Q: What does LC-ωPBE give for ordered AlP0.25As0.75 in R3m (pressure: 2 GPa)?
A: The calculated E_g^dir is 7.913 eV.